compound & symmetry & system & measured & method & remark & result \\
\hline
ZrWHfC3 & P3m1 & on the lattice of ZrWTaC3 & - & revPBE & - & DOS near EF (about ±0.2 eV) 0.247 states/eV per atom \\
CrZr2B2 & P4/mbm & +3% biaxial strain in the (001) plane & - & DFT-r2SCAN & not the ground state & DOS near EF (about ±0.2 eV) 0.576 states/eV per atom; spin polarization ratio near the Fermi energy -57.57 %; maximum local spin moment 2.126 μB \\
PtNi3Ge2Si2 & Pm & +1.5% biaxial strain in the (001) plane, other dimensions held & - & DFT-PBEsol & - & DOS near EF (about ±0.2 eV) 0.313 states/eV per atom \\
AlNi & C2/m & +2% biaxial strain in the (010) plane, other dimensions held & - & DFT-PBEsol & - & DOS near EF (about ±0.2 eV) 0.536 states/eV per atom; strain energy Es 10.12 meV atom⁻¹; average in-plane stress (tensile positive) 6.455 GPa \\
PdSb & P63/mmc & started as wurtzite & - & DFT-PBEsol & - & DOS near EF (about ±0.2 eV) 0.651 states/eV per atom; structural energy difference relative to the P63/mmc form 320.4 meV atom⁻¹ \\
PdNiSi2 & Pmn21 & -3% biaxial strain in the (100) plane & - & DFT-r2SCAN & - & DOS near EF (about ±0.2 eV) 0.224 states/eV per atom \\
Sn2Ni3La & P6/mmm & - & - & WC & - & DOS near EF (about ±0.2 eV) 1.029 states/eV per atom \\
NiCo2Cu3 & P-3m1 & - & - & revPBE & - & DOS near EF (about ±0.2 eV) 0.987 states/eV per atom; spin polarization ratio near the Fermi energy -70.52 %; maximum local spin moment 1.552 μB \\
BP & P-6m2 & - & - & DFT-PBE & - & DOS near EF (about ±0.2 eV) 0.304 states/eV per atom; average Fermi velocity 15.00 10⁵ m/s; E − EWZ 1289 meV atom⁻¹ \\
Ag2In3 & C2/m & at 0.5 GPa & - & vdW-DF-C09 & - & DOS near EF (about ±0.2 eV) 0.343 states/eV per atom \\
CoTa & P-6m2 & - & - & DFT-PBE & - & DOS near EF (about ±0.2 eV) 1.355 states/eV per atom; average Fermi velocity 2.804 10⁵ m/s; spin polarization ratio near the Fermi energy -19.30 %; maximum local spin moment 0.751 μB \\
ZnMn & Pm-3m & - & Mn0.50Zn0.50 (alloy, β1, CsCl type, Pm-3m): ordered moment 3.4 μB (for Mn, canted, total Mn moment, neutron diffraction) & revPBE & not the ground state & DOS near EF (about ±0.2 eV) 0.723 states/eV per atom; average Fermi velocity 3.373 10⁵ m/s; spin polarization ratio near the Fermi energy -38.00 %; maximum local spin moment 3.324 μB \\
Al2Co & P-3m1 & at 4 GPa & - & r2SCAN+rVV10 & - & DOS near EF (about ±0.2 eV) 0.441 states/eV per atom; average Fermi velocity 5.596 10⁵ m/s; spin polarization ratio near the Fermi energy -20.73 %; maximum local spin moment 0.945 μB \\
VHfCr4C4 & C2/m & - & - & DFT-r2SCAN & - & DOS near EF (about ±0.2 eV) 0.664 states/eV per atom; spin polarization ratio near the Fermi energy 50.38 %; maximum local spin moment 1.440 μB \\
L10 NiFe & P4/mmm & +2% biaxial strain in the (001) plane, other dimensions held & unstrained Fe0.5Ni0.5 (alloy, Fm-3m): ordered moment 2.6 μB (for Fe, neutron diffraction and magnetometry) & RPBE & - & DOS near EF (about ±0.2 eV) 0.629 states/eV per atom; average Fermi velocity 4.756 10⁵ m/s; spin polarization ratio near the Fermi energy -50.10 %; maximum local spin moment 2.710 μB \\
Al2CuCo & R3m & +3% biaxial strain in the (10-10) plane & - & WC & - & DOS near EF (about ±0.2 eV) 0.815 states/eV per atom; average Fermi velocity 2.992 10⁵ m/s; spin polarization ratio near the Fermi energy -49.86 %; maximum local spin moment 1.149 μB \\
BaCd2S3 & Cmmm & on the lattice of SrCd2S3 & - & AM05 & - & DOS near EF (about ±0.2 eV) 0.104 states/eV per atom \\
HfZrSe4 & R-3m & - & - & DFT-PBE & - & DOS near EF (about ±0.2 eV) 0.330 states/eV per atom \\
TaTi & P-6m2 & - & - & rev-vdW-DF2 & - & DOS near EF (about ±0.2 eV) 1.501 states/eV per atom; average Fermi velocity 3.109 10⁵ m/s \\
AlCu6Ge & Pmm2 & -1% biaxial strain in the (100) plane & - & DFT-PBEsol & - & DOS near EF (about ±0.2 eV) 0.275 states/eV per atom; strain energy Es 2.059 meV atom⁻¹; average in-plane stress (tensile positive) -2.895 GPa \\
CoMnLaGe2 & I-4m2 & - & - & DFT-PBE & not the ground state; doubtful & DOS near EF (about ±0.2 eV) 0.815 states/eV per atom; spin polarization ratio near the Fermi energy -16.39 %; maximum local spin moment 2.715 μB \\
Mn2PCl & P3m1 & spins alternating (0001) planes & - & DFT-PBEsol & - & DOS near EF (about ±0.2 eV) 0.860 states/eV per atom; average Fermi velocity 1.462 10⁵ m/s; maximum local spin moment 3.134 μB; ΔE vs. FM start -24.89 meV per Mn atom \\
Sn2Li2C3 & R3m & - & - & PBE+D3 & - & DOS near EF (about ±0.2 eV) 0.339 states/eV per atom \\
ordered MnSe0.5Te0.5 & P-6m2 & -1.2% biaxial strain in the (0001) plane & - & DFT-PBEsol & doubtful & DOS near EF (about ±0.2 eV) 0.125 states/eV per atom \\
HfTaCN & Pmm2 & - & - & DFT-r2SCAN & - & DOS near EF (about ±0.2 eV) 0.583 states/eV per atom \\
tetragonal Fe2As & P4/nmm & - & ordered moment 1.28 μB (Cu2Sb type, for Fe, site M(I)) & DFT-r2SCAN & - & DOS near EF (about ±0.2 eV) 0.671 states/eV per atom; spin polarization ratio near the Fermi energy -35.15 %; maximum local spin moment 2.890 μB \\
LaRu2Si2 & I4/mmm & - & - & DFT-PBEsol & - & DOS near EF (about ±0.2 eV) 0.440 states/eV per atom; direction-averaged ωp 4.325 eV; in-plane Drude plasma frequency 3.440 eV; c-axis Drude plasma frequency 5.697 eV; direction-averaged resistivity scaling figure of merit (ρ0λ) 15.28 10⁻¹⁶ Ω m²; bulk resistivity × MFP, basal plane 23.34 10⁻¹⁶ Ω m² \\
LaI2 & - & atomically thin sheet & - & DFT-PBEsol & - & DOS near EF (about ±0.2 eV) 0.371 states/eV per atom \\
WK2Cl6 & Fm-3m & +0.5% biaxial strain in the (001) plane & - & DFT-PBE & - & DOS near EF (about ±0.2 eV) 1.246 states/eV per atom; strain energy Es 0.050 meV atom⁻¹; average in-plane stress (tensile positive) 0.087 GPa \\
VOCl & Pmmn & -2.4% biaxial strain in the (001) plane & unstrained VOCl (orthorhombic, Pmmn): ordered moment 1.48 μB (for V, 4 K) & LDA (VWN) & - & DOS near EF (about ±0.2 eV) 1.053 states/eV per atom; spin polarization ratio near the Fermi energy 100 %; maximum local spin moment 1.647 μB \\
MoNb3CN3 & Pmm2 & - & - & optB88-vdW & - & DOS near EF (about ±0.2 eV) 0.457 states/eV per atom \\
VCdN2 & R-3m & on the lattice of MnVN2 & - & DFT-PBE & doubtful & DOS near EF (about ±0.2 eV) 0.235 states/eV per atom; spin polarization ratio near the Fermi energy 79.36 % \\